DFT results

DFT-HSE06 run on CaCd2P2 (10-11) in P-3m1, outermost layer Cd, subsurface P, from the bulk band edges finished: valence band maximum below the vacuum level = 4.25 eV
DFT-HSE06 run on Ba(NO3)Cl in Pnma, (100) surface, ending in Ba over O, from the bulk band edges finished: valence band maximum below the vacuum level = 8.41 eV
DFT-HSE06 run on CsSnSe3 (11-1) in P-1, outermost layer Se, subsurface Se and SnSe, from the bulk band edges finished: valence band maximum below the vacuum level = 6.04 eV
r²SCAN+U run on ZnFe2(AsO4)2(OH)2 in P21/c, (011) surface, ending in O over half a plane of Zn and OH, from the bulk band edges finished: valence band maximum below the vacuum level = 7.98 eV
DFT-r2SCAN run on SrSnSi3O9 (0001) in P-6c2, outermost layer half a layer of SrSn, subsurface 3 O, from the bulk band edges finished: valence band maximum below the vacuum level = 6.65 eV
r²SCAN+rVV10 run on Zn2TeSe (30-1) in Cm, outermost layer Zn3Te2Se2, subsurface Zn, from the bulk band edges finished: valence band maximum below the vacuum level = 5.50 eV
DFT-HSE06 run on Na2S2O6·2H2O in Pnma, (010) surface, ending in H over H (out of NaH), O, Na (out of NaH) and 2 O, from the bulk band edges finished: valence band maximum below the vacuum level = 6.35 eV
DFT-HSE06 run on TiSn4O10 (012) in P-1, outermost layer 5 O, subsurface 5 Sn, from the bulk band edges finished: valence band maximum below the vacuum level = 9.25 eV
DFT-HSE06 run on LaCuMgS3 (100) in P21/m, outermost layer S, subsurface Mg, from the bulk band edges finished: valence band maximum below the vacuum level = 6.09 eV
DFT-HSE06 run on CuCrO2 in P63/mmc, (10-10) surface, ending in CuO2 over 2 Cr, from the bulk band edges finished: valence band maximum below the vacuum level = 5.90 eV
DFT-HSE06 run on Pb3SnTe4 (111) in P4/mmm, outermost layer PbTe, subsurface PbTe and PbTe, from the bulk band edges finished: valence band maximum below the vacuum level = 4.29 eV
DFT-HSE06 run on melilite-type Sr2MgGe2O7 (100), outermost layer O, subsurface Sr, from the bulk band edges finished: valence band maximum below the vacuum level = 8.50 eV
DFT-HSE06 run on Ba(ClO4)2·3H2O (0001) in P63/m, outermost layer O, subsurface 3 O, from the bulk band edges finished: valence band maximum below the vacuum level = 9.08 eV
DFT-HSE06 run on CrBr3 in R-3, (10-17) surface, ending in Br over Br, Br, Cr, Br and Cr, from the bulk band edges finished: valence band maximum below the vacuum level = 7.83 eV
r²SCAN+rVV10 run on kermesite (antimony oxysulfide), (10-1) slab, outermost layer S, subsurface S and 2 Sb, from the bulk band edges finished: valence band maximum below the vacuum level = 5.39 eV
DFT-r2SCAN run on SrGe2O5 in C2/c, (100) surface, ending in O over O and SrGe2O, from the bulk band edges finished: valence band maximum below the vacuum level = 6.93 eV
DFT-HSE06 run on In3AlAs4 (110) in P-43m, outermost layer As, subsurface 2 In, from the bulk band edges finished: valence band maximum below the vacuum level = 5.36 eV
DFT-HSE06 run on Ba2HgS3 in Pnma, (101) surface, ending in Ba over S, S and S, from the bulk band edges finished: valence band maximum below the vacuum level = 3.96 eV
DFT-HSE06 run on MgGe2O5 (110) in C2/c, outermost layer O, subsurface MgGeO, from the bulk band edges finished: valence band maximum below the vacuum level = 8.46 eV
r²SCAN+rVV10 run on C6H5Br3Se in C2/c, (010) surface, ending in half a plane of Br over 2 Se, from the bulk band edges finished: valence band maximum below the vacuum level = 6.66 eV
DFT-HSE06 run on SrCrP2O7 (100) in P21/c, outermost layer Sr, subsurface O, from the bulk band edges finished: valence band maximum below the vacuum level = 4.02 eV
DFT-r2SCAN run on BaMnAsF in P4/nmm, (100) surface, ending in BaMnAsF over BaMnAsF, from the bulk band edges finished: valence band maximum below the vacuum level = 3.44 eV
DFT-HSE06 run on Ca3Al2P4 (110) in C2/c, outermost layer AlP, subsurface Ca, from the bulk band edges finished: valence band maximum below the vacuum level = 4.30 eV
DFT-r2SCAN run on Ag3CuO2 in R-3m, (10-11) surface, ending in half a plane of Ag over O, from the bulk band edges finished: valence band maximum below the vacuum level = 5.59 eV
DFT-HSE06 run on Ru2HfSi (100) in Fm-3m, outermost layer half a layer of Ru, subsurface HfSi, from the bulk band edges finished: valence band maximum below the vacuum level = 3.08 eV
DFT-HSE06 run on rhombohedral double perovskite Ba2BiSbO6 (10-11), outermost layer half a layer of Bi, subsurface O, from the bulk band edges finished: valence band maximum below the vacuum level = 3.78 eV
DFT-r2SCAN run on Cu2InGaS4 in I-4, (110) surface, ending in CuInS2 over S, from the bulk band edges finished: valence band maximum below the vacuum level = 5.22 eV
DFT-HSE06 run on Ta4Rh5Sb5 (120) in I-4, outermost layer Ta4Rh5Sb5, subsurface Ta4Rh5Sb5, from the bulk band edges finished: valence band maximum below the vacuum level = 5.00 eV
DFT-r2SCAN run on Y2WO6 (yttrium oxytungstate) in P212121, (010) slab, outermost layer half a layer of Y, subsurface 4 O, 3 O, YO, Y, 3 O, W2O, W2O, 3 O, Y, YO, 3 O, 4 O, 4 Y and 4 O, from the bulk band edges finished: valence band maximum below the vacuum level = 6.03 eV
DFT-HSE06 run on In4Sn3O12 (01-1) in P1, outermost layer O, subsurface O, 2 O and O, from the bulk band edges finished: valence band maximum below the vacuum level = 7.90 eV
DFT-HSE06 run on MgSn2F6 (011) in P21/c, outermost layer Sn, subsurface F, from the bulk band edges finished: valence band maximum below the vacuum level = 7.52 eV
r²SCAN+rVV10 run on KHC2O4 (potassium hydrogen oxalate) in P21/c, (11-2) slab, outermost layer O, subsurface K, from the bulk band edges finished: valence band maximum below the vacuum level = 6.38 eV